[DFT-r2SCAN] Ba2YbBiO6 in R-3, neutral O vacancy, 30 atoms per supercell (remark: doubtful): DOS near EF (about ±0.4 eV) = 1.276 states/eV per atom
[TM] V6CrGa in Pm-3, Si incorporated on the Ga sublattice, 1 out of 4: DOS near EF (about ±0.4 eV) = 1.052 states/eV per atom
[HSE03] Ag5ZnIn in P4/mmm: DOS near EF (about ±0.4 eV) = 0.306 states/eV per atom
[SOGGA] Ag2CuTiS4 in I-42m, neutral Ti vacancy, 40 atoms per supercell (remark: doubtful: the average over energy may be far from the value at the Fermi level itself, and can even change the other way): DOS near EF (about ±0.4 eV) = 0.601 states/eV per atom